Calculated properties

1T-Ta2CS2; r²SCAN; width of the transparency window above the lowest plasmon 0.00 eV; spectral bandwidth of optical hyperbolicity 1.12 eV; C* 8; lightness in CIE L*a*b* colour space 60; red–green coordinate a* -1; CIELAB b* -8
hexagonal Ti4AlSi2N8 (P63mc, No. 186); r²SCAN; width of the transparency window above the lowest plasmon 0.02 eV; spectral bandwidth of optical hyperbolicity 0.54 eV; C* 23; lightness in CIE L*a*b* colour space 39; red–green coordinate a* 17; CIELAB b* -16